DFT results

## PtZrTiSe<sub>6</sub> [Cm]
TM results
remark: doubtful: it includes the strain energy of another functional's geometry
formation energy: -0.95 eV atom⁻¹

## Bi<sub>2</sub>SbSe<sub>4</sub> [Imma]
LDA results
formation energy: -0.21 eV atom⁻¹

## FeAs [P6<sub>3</sub>/mmc]
GGA-PBEsol results
remark: not the ground state
formation energy: -0.21 eV atom⁻¹
measured: FeAs (westerveldite, Pnma): formation enthalpy -43.51 kJ/mol (298.15 K)

## ZnAl<sub>2</sub>GeO<sub>6</sub> [R3]
r²SCAN results
formation energy: -2.56 eV atom⁻¹

## Hf3SnC2 [P63/mmc]
BEEF-vdW results
formation energy: -0.88 eV atom⁻¹

## SrTaNO2 [P4mm]
GGA-PBEsol results
formation energy: -2.45 eV atom⁻¹

## Ga<sub>5</sub>N<sub>3</sub>PAs [Imm2]
GGA-PBEsol results
formation energy: -0.29 eV atom⁻¹

## TiFe<sub>2</sub>Al [P4/mmm]
PET-OMat-S (machine-learned potential) results
formation energy: -0.40 eV atom⁻¹

## HfSe [P6<sub>3</sub>/mmc]
r²SCAN results
formation energy: -1.20 eV atom⁻¹

## WPt<sub>3</sub>S<sub>8</sub> [C2/m]
SOGGA results
remark: doubtful: it includes the strain energy of another functional's geometry
formation energy: -0.38 eV atom⁻¹

## cubic RbCdF<sub>3</sub>
r²SCAN results
formation energy: -2.71 eV atom⁻¹

## TiVGe2 [Pmm2]
LAK results
remark: doubtful: it includes the strain energy of another functional's geometry
formation energy: -0.19 eV atom⁻¹

## Co<sub>2</sub>PtIr<sub>2</sub>Al<sub>3</sub> [Pmm2]
r²SCAN results
remark: doubtful: it includes the strain energy of another functional's geometry
formation energy: -0.46 eV atom⁻¹

## Ba<sub>2</sub>Mo<sub>3</sub>O<sub>8</sub> [C2/m]
GGA-PBEsol results
formation energy: -2.20 eV atom⁻¹

## Co7Sn [Fm-3m]
MACE-MPA-0 (machine-learned potential) results
formation energy: 0.14 eV atom⁻¹

## WTa2S2Te4 [P3m1]
rev-vdW-DF2 results
formation energy: -0.39 eV atom⁻¹

## La5SbBi4 [I4/m]
GGA-PBEsol results
formation energy: -1.10 eV atom⁻¹

## IrPt4Ni3Si4 [Pm]
BEEF-vdW results
remark: doubtful: it includes the strain energy of another functional's geometry
formation energy: -0.57 eV atom⁻¹

## Heusler Ni<sub>2</sub>FeAl
PET-OMat-S (machine-learned potential) results
formation energy: -0.31 eV atom⁻¹

## YTeSe<sub>2</sub>O [P4/nmm]
HSE results
remark: doubtful: it includes the strain energy of another functional's geometry
formation energy: -1.62 eV atom⁻¹

## Al<sub>2</sub>SiSe [R-3m]
MACE-MPA-0 (machine-learned potential) results
formation energy: -0.18 eV atom⁻¹

## AgCuPS<sub>4</sub> [I-4]
PET-OMat-S (machine-learned potential) results
formation energy: -0.20 eV atom⁻¹

## InSb<sub>3</sub>S<sub>2</sub>Se<sub>2</sub>Te<sub>2</sub> [Cm]
PET-MAD-S 1.6 (machine-learned potential) results
remark: doubtful: it includes the strain energy of another functional's geometry
formation energy: -0.34 eV atom⁻¹

## TaWTiS<sub>6</sub> [Cm]
rev-vdW-DF2 results
formation energy: -1.14 eV atom⁻¹